{"compound": "wurtzite ZnO", "space_group": "P63mc", "system": "Cu on Zn's site next to a vacancy of Zn, charge -1, spin 1, about Cs symmetry", "method": "r²SCAN on HSE06 geometries", "total copper spin population [electrons]": 0.89, "total oxygen spin population [electrons]": 1.02, "total zinc spin population [electrons]": 0.09}